First-principles data

Within HSE06, the Ni adatom at the S surface of suspended single-layer Janus 2H-WSSe (remark: not checked against measurements) is found to have a binding energy of the free neutral atom to the sheet (positive if bound) of 1.73 eV.
Within harmonic transition-state theory on r2SCAN+rVV10//rev-vdW-DF2, the reaction Rh(acac)(CO)2* + O* → Rh(CH3C(O)CHC(CH2)O)(CO)2* + OH* on Rh(100) (acac: acetylacetonate) (remark: the same calculation in rev-vdW-DF2 missed its lab check on barriers) is found to have a common logarithm of the rate constant of the forward reaction in s⁻¹ per site, at 200 °C and unit coverages of 3.4, a common logarithm of the rate constant of the forward reaction in s⁻¹ per site, at 300 °C and unit coverages of 4.9, a common logarithm of the rate constant of the forward reaction in s⁻¹ per site, at 400 °C and unit coverages of 6.0 and a base-10 logarithm of the per-site reverse rate constant in s⁻¹ at 300 °C and unit coverages of 3.3.
Within r2SCAN+rVV10, a free-standing (110) film of 8 cation layers cut from polar orthorhombic (Pca21) HfO2 (polar axis c, with 3 × (O replaced by NH) on each face per 36 Å² cell) (remark: not checked against measurements) is found to have a tensile surface stress along the 5.04 Å in-plane lattice vector (compression negative) of -4.00 N/m and a surface stress σ_s perpendicular to the 5.04 Å cell vector (negative if compressive) of 1.90 N/m.
Within PBEsol on HSE06 geometries, Zn on Si's site in 3C-SiC [F-43m] (3C polytype, charge -1, spin 1/2, about C3v symmetry, nucleus: C with 3 Si at 1.82 to 1.84 Å and 1 Zn at 2.01 Å, 3.36 Å from the atom with the most spin, mean of 3 alike) is found to have a ¹³C Fermi contact term a of 2.67 MHz, a b(¹³C) (where A∥ = a + 2b) of 5.04 MHz and a Voronoi spin population of the atom of 0.048 electrons.
Within PBEsol ΔSCF on r2SCAN+rVV10 geometries, a C atom (in C4H9O; bonded to O and 3 C) of the adsorbed product of the step OH* + tBuOH → OtBu* + H2O on hydroxylated anatase TiO₂(001) at a terminal OH coverage of 4.7 nm⁻² (adsorbed at an areal density of 0.78/nm²) (remark: the real surface's full reconstruction is left out; the product may have lower forms) is found to have a C 1s BE (vs. E_vac of the adsorbate-free surface, one-point calibration to experiment) of 291.86 eV.
Within transition-state theory on r2SCAN+rVV10, the reaction Ga(CH3)2* + H* → GaCH3* + CH4(g) (elimination from an adsorbed fragment; the group's CH3 leaves with the other site's H, and its Ga atom bonds to that site) at two bonded surface atoms (Si-Ga(CH3)2 and Si-H) on otherwise H-passivated Si(110) surface (periodic cell with a 1.25 nm² cross section) (remark: not checked against measurements) is found to have a decadic logarithm of the unimolecular rate constant in s⁻¹ for barrier crossing at 400 °C of -1.8, a decadic logarithm of the unimolecular rate constant in s⁻¹ for barrier crossing at 600 °C of 1.6, a decadic logarithm of the unimolecular rate constant in s⁻¹ for barrier crossing at 800 °C of 3.8 and a decadic logarithm of the unimolecular rate constant in s⁻¹ for barrier crossing at 1000 °C of 5.2.
Within ωB97M-V/SMD//B3LYP-D4 with no outer waters and a literature proton hydration energy, the acid dissociation [Ru(C₆H₄O₂)₂(H₂O)₂]⁻ ⇌ [Ru(C₆H₄O₂)₂(OH)(H₂O)]²⁻ + H⁺ in aqueous solution (ligand, in any protonation state: catecholate) (remark: this method missed its lab check; the method's mean absolute error on like measurements is 4.1 log units) is found to have a pKa (25 °C) of 9.9 and a standard free energy of reaction (ΔG°_r, 25 °C) of 56.7 kJ/mol.
an interstitial H2 molecule in amorphous InGaZnO4 (mean over sites beside voids) was studied in HSE06 (relaxed in HSE06) + transition-state theory with r2SCAN prefactors (remark: a learned potential made the glass; not checked against measurements), where its log10 of the lowest-barrier hop's rate per second, charge 0, H₂ moving to another site, at 100 °C equals 1.5, its log10 of the lowest-barrier hop's rate per second, charge 0, H₂ moving to another site, at 250 °C equals 4.7 and its log10 of the lowest-barrier hop's rate per second, charge 0, H₂ moving to another site, at 400 °C equals 6.4.
Within ωB97M-V/SMD//B3LYP-D4, the first intermediate in the aqueous cleavage of the Si-F bond of Si(SiH3)3-F (a cluster model of silicon after a halogen's etch) by water (4 further explicit waters, in pure water, associative path; at this point: adduct) is found to have a Wiberg bond order (WBO) of the silicon–fluorine bond to the leaving group of 0.48, an intrinsic atomic orbital partial charge on the central silicon atom of 0.54 e, a net atomic charge of the leaving F from IAO population analysis of -0.64 e and a Si–O Wiberg index for the newly created bond of 0.19.
An In atom (bonded to 5 O at 2.10 to 2.24 Å) in amorphous ternary oxide containing indium and gallium in a mole ratio of 2 to 1 (quenched, defect-free, sample ID 8) was studied in r2SCAN (remark: such values missed their lab check, which had only other elements; a learned potential made the glass), where its ¹¹⁵In NMR quadrupolar coupling parameter C_Q equals 272 MHz and its EFG asymmetry parameter η equals 0.11.
A Ga atom (bonded to 4 O; 3.36 Å from the defect) at an O vacancy with one H 2.3 Å away (charge -1; as H on metal; the missing O was bonded to 1 In, 1 Ga and 1 Zn; the metals nearest to the vacant site are Ga at 1.6 Å, In at 1.8 Å, Zn at 2.6 Å, Zn at 2.9 Å and Ga at 3.4 Å) in amorphous In-Ga-Zn oxide (In:Ga:Zn = 2:1:1) was studied in r2SCAN (remark: not checked against measurements; a learned potential made the glass; metals trap two of the electrons, and in HSE06 such forms are almost never as stable as charge +1; without the cell's charged background, about 0.2 eV higher per unit of positive charge; with the core hole its sign may differ), where its initial-state Ga 1s core-level shift (CLS) from the mean Ga binding energy in the defect-free film equals 0.12 eV and its ΔE_B(Ga 1s, initial state) with respect to the same site in the defect-free cell equals 0.04 eV.
Within optB86b-vdW, a bilayer of GaSe-type Ga2SSe (Se-Ga-Ga-S from the bottom) on PtSe2 midway between AbC AccA and AbC BaaB stacking (registry given bottom first, anions in caps, strained to a shared lattice constant a) (remark: not checked against measurements) is found to have an electrostatic potential step Δφ across the slab (vacuum above minus below) of -101.8 mV.